DFT results

[DFT-PBE] Sn3SiGe2C6 (space group Cm, no. 8): minimum interatomic distance = 1.879 Å